DFT results

MS-B86bl predicts that NiV (Amm2) (remark: doubtful: it includes the strain energy of another functional's geometry) has an energy relative to the CsCl type structure of -68.29 meV/atom. LAK predicts that BiTi (P6_3/mmc) (initialized in the P63/mmc phase) (remark: doubtful: it includes the strain energy of another functional's geometry) has an energy relative to the CsCl type structure of -187.9 meV/atom.